Cs2HgPu3O12 (space group P-1) was studied in r2SCAN+U, where its magnetization equals 0.14 T.